With r2SCAN+rVV10, we obtain for a Ga dangling bond back-bonded to three N atoms near the interface of SiO2 on the polar faces of Al0.25Ga0.75N (0.6 Å into the Al0.25Ga0.75N from interface 1, the metal face, (0001), of Al0.25Ga0.75N against SiO2, total charge 0, reaction: Ga• + H2O → Ga-OH + H) (remark: one path at one site in one model; the released atom ends up bonded, not free; may include a change elsewhere in the stack; not checked against measurements) an apparent activation energy relative to the separated neutral dangling bond and gas-phase H2O of -0.14 eV.
Calculations on L10 VRh (relaxed using the r2SCAN functional) with LAK + Boltzmann transport with a constant mean free path (remark: the same calculation in r2SCAN missed its lab check; the lattice has imaginary phonons at 295 K in one or more functionals) yield an ordinary R_H at 295 K (H ∥ a, low-field limit, negative if electron-like) of 0.955 ×10⁻¹⁰ m³/C, a low-field ordinary Hall coeff. (295 K, B ∥ c, n-type negative) of 0.438 ×10⁻¹⁰ m³/C and an orientationally averaged weak-field ordinary Hall coefficient at 295 K of 0.783 ×10⁻¹⁰ m³/C.
With ωB97M-V//ωB97X-D3(BJ), we obtain for the gas-phase abstraction Ni(tmeda)Cl2 + CH3 → Ni(CH3N(CH2)CH2CH2N(CH3)CH3)Cl2 + CH4 (tmeda: tetramethylethylenediamine) (remark: spin-contaminated) an Eckart tunneling correction factor for the highest transition state at 100 °C of 7.4, an Eckart tunneling correction factor for the highest transition state at 200 °C of 2.9, an Eckart tunneling correction factor for the highest transition state at 300 °C of 2 and an Eckart tunneling correction factor for the highest transition state at 400 °C of 1.6.
With LAK on r2SCAN geometries, we obtain for an O atom (of a hydroxyl; neighbours In at 2.23 Å (which has 6 O), In at 2.25 Å (6 O), In at 2.36 Å (6 O); H at 0.989 Å; 0.99 Å from the defect) at interstitial H (charge +1; as a hydroxyl; nearest metals In at 2.6 Å, In at 2.7 Å, In at 2.8 Å, In at 2.9 Å and In at 3.0 Å) in amorphous In-Ga-O with In:Ga = 3:1 (remark: such values missed their lab check; a learned potential made the glass; includes a lasting rearrangement of the glass) a ¹⁷O QCC (C_Q) of -5.63 MHz and a η_Q of 0.22.
With LC-ωPBE-D3(BJ)/SMD//B3LYP-D4 with no outer waters and a literature proton hydration energy, we obtain for the loss of H⁺ from [Ru(OH)3(H2O)3]⁺ to give [Ru(OH)4(H2O)2] in water (remark: the same calculation in ωB97M-V/SMD missed its lab check; the method's mean absolute error on like measurements is 4.1 log units) a pK_a at 25 °C of 2.9.
With HSE06 on r2SCAN+rVV10 geometries, we obtain for an isolated slab of 2 cation layers cleaved from bulk α-Ga2O3 (corundum, R-3c) along the (11-20) plane (indices defined for lattice constants 5.0, 5.0, 13.4 Å, nothing adsorbed) (remark: not checked against measurements; it may have no barrier to the lower form; only metastable) a surface energy σ (mean of both faces) of 1.46 J/m2, an energy relative to the bulk β (C2/m) phase of 954.7 meV per cation and an absolute vacuum-level difference between the two surfaces of 0.00 eV.
With r2SCAN+rVV10, we obtain for the reaction N-H* + Ge2H6 → N-GeH2(GeH3)* + H2 on a-Si3N4 with 4.3 NH2/nm² and 4.3 NH/nm² (1.16 nm² periodic slab model) (remark: its edge-sharing tetrahedra may be unusually reactive; one patch of a glass that a learned potential made; the slab has a lower form) a final-state (FS) bond length of the new Ge–N bond of 1.84 angstrom.
With RPBE//rev-vdW-DF2, we obtain for CHNH2 adsorbed on the (111) facet of NiSi2 with Si as the terminating layer (remark: the same calculation in rev-vdW-DF2 missed its lab check) a formation energy w.r.t. CH4(g) + NH3(g) + H2(g) of 2.09 eV.
Calculations on gaseous Cu(tfac) (tfac: trifluoroacetylacetonato) with ωB97M-V//PBE0-D3(BJ) yield a ground-spin-state multiplicity of 1.
With B2GP-PLYP-D3(BJ)//ωB97X-D3(BJ), we obtain for gaseous WF(OH) (name: fluoro(hydroxo)tungsten) (remark: not checked against measurements) an E(neutral) − E(anion) at the anion's equilibrium geometry of 1.17 eV.
With RPBE//r2SCAN+rVV10, we obtain for the reaction Al(Me2amd)3* + 3 H* (on O) → Al vacancy holding 3 H + Al(Me2amd)3(g) (Me2amd = N,N'-dimethylacetamidinate) at a top Al atom (originally bonded to 3 O) on bare amorphous Al2O3 (1.11 nm² cell) (remark: not checked against measurements; a state may be metastable; crowded by its periodic images; one patch of a glass that a learned potential made) an energy to desorb the etch product of -0.22 eV.
With transition-state theory on rev-vdW-DF2//r2SCAN+rVV10, we obtain for RuO4 adsorbed on a full inhibitor layer of isopropanol (bound by iPrOH → C3H7O* + ½ H2; 3.8 per nm²) on clean Ru(0001) (1.57 nm² periodic slab, gas held at 10 Pa) (remark: not checked against measurements; the inhibitors move aside, over an unknown barrier; with estimated vibrations) a log10 of the equilibrium fractional coverage by the intact molecule at 250 °C, ignoring reactions of 0.0.